Simulation summary

Within HSE06, Mn substituting for Ag (2-fold site) in AgSbS2 (P-1) (1 in 8) (remark: doubtful: it includes the strain energy of another functional's geometry) is found to have a substitutional energy of -0.48 eV.
Neutral Mg$_\text{Fe}$ in hexagonal Mg$_2$FeGa$_3$ (P6$_3$/mmc) (36-atom cell) was studied in HSE06, where its electronic DOS in a window of about ±0.4 eV centered on the Fermi energy equals 0.240 states/eV per atom, its spin polarisation near the Fermi level equals -7.00 %, its total spin magnetic moment of the cell equals 11.06 μB and its largest single-site spin moment (m$_{max}$) equals 2.766 μB.
The (010) facet of monoclinic Ba$_2$Pt$_2$In (C2/c) (6.2 Å film) was studied in PBEsol, where its electronic DOS in a window of about ±0.2 eV centered on the Fermi energy equals 0.619 states/eV per atom.
The (11-20) facet of rhombohedral LaScP$_2$ (R-3m) (11.9 Å film) was studied in r2SCAN, where its work function Φ equals 3.65 eV.
Within EAM (force field), tetragonal WCoPt$_2$ (I4/mmm) is found to have a lowest ω$_{opt}$(Γ) (< 0 if imaginary) of 102.6 cm⁻¹.
monoclinic TiVN (P2$_1$/c) was studied in r2SCAN, where its a-axis lattice constant equals 5.011 angstrom, its b lattice parameter equals 4.609 angstrom, its unit-cell parameter c equals 5.831 angstrom, its mass per unit volume equals 5.564 g/cm³, its ⟨d$_{NN}$⟩ equals 2.017 angstrom and its cell angle beta (conventional cell) equals 90.21 deg.
Within PBEsol, neutral V$_\text{In}$ (site 3 of 3) in a sheet of In$_7$GaSe$_8$ (32-atom cell) (remark: doubtful) is found to have a work function Φ of 5.65 eV.
Within PBEsol, a (111) film of La6In2N (about 12 Å thick (on the ordered crystal's own axes), with Ga for the outermost In) is found to have a work function Φ of 2.99 eV.
Neutral Ca$_\text{i}$ in tetragonal CaScIn$_6$ (P4/mmm) (32-atom cell) was studied in PBEsol, where its electronic DOS in a window of about ±0.4 eV centered on the Fermi energy equals 0.487 states/eV per atom.
Within HSE06, cubic Sc$_4$C$_3$ (I-43d) is found to have a hole conductivity effective mass (directional harmonic mean) of 0.196 mₑ, a Voigt–Reuss–Hill shear modulus of 75.74 GPa, an isotropic Young's modulus in the Voigt–Reuss–Hill (VRH) scheme of 188.1 GPa, a C$_{11}$ of 232.4 GPa, a C$_{12}$ of 65.73 GPa and a C$_{44}$ of 71.06 GPa.
Within OFR2, neutral V$_\text{Ca}$ in monoclinic Ca$_2$Ir$_2$Al$_3$ (C2/m) (28-atom cell, from the pure elements) (remark: doubtful: it includes the strain energy of another functional's geometry) is found to have a formation enthalpy of 2.90 eV.
monoclinic SrMg$_3$C$_8$ (Cm) was studied in r2SCAN+D4 (remark: doubtful), where its hole conductivity effective mass (directional harmonic mean) equals 4.870 mₑ.
A (100) surface slab of MgNi$_2$Si$_2$ (about 11 Å thick (on the ordered crystal's own axes), with Sc for the outermost Mg) was studied in r2SCAN, where its work function Φ equals 4.59 eV.
Neutral Te$_\text{i}$ in monoclinic Mo$_4$S$_4$Se$_3$Te (Cm) (24-atom cell) was studied in HSE06+D3(BJ), where its calculated maximum bandgap in the neighbourhood of the Fermi energy equals 0.290 eV and its calculated ε(lowest unoccupied) − ε(highest occupied) equals 0.290 eV.
Within r2SCAN+D4, the (110) surface of GaAl4N5 (I4/m) (4.6 Å film) is found to have an E$_{vac}$ − E$_{VBM}$ of 5.33 eV.
The (010) facet of orthorhombic CsNa$_2$F$_3$ (Immm) (11.4 Å film) was studied in SevenNet-l3i5 (machine-learned potential), where its surface formation energy equals 0.27 J m-2.